{"compound": "willemite-II Si3N4", "space_group": "I-43d", "system": "Se substituting for N, 1 in 16", "method": "DFT-PBE", "lattice constant a [Å]": 6.638, "average distance from the dopant site to its 3 nearest neighbors [Å]": 2.258, "change in cell volume per atom [%]": 6.112}